DFT results

[ωB97M-V//r2SCAN+rVV10] methylated a-SiO2 (SiOCH model) with 2.8 Si-CH3 and 1.4 OH per nm², reaction O-H* + MoO2Cl2 → O-MoO2Cl* + HCl at a full inhibitor layer of acetic acid (bound by AcOH + OH* → C2H3O2* + H2O; 0.7 per nm²), 1.45 nm² periodic slab model (remark: not checked against measurements; one patch of a glass that a learned potential made; the slab may have a lower form): ETS − E(separated reactants) = 0.72 eV, activation energy from the adsorbed state = 1.32 eV, final-state energy with products adsorbed, relative to reactants at infinite separation = 0.05 eV, reaction energy from the separated reactants to the separated products = 0.29 eV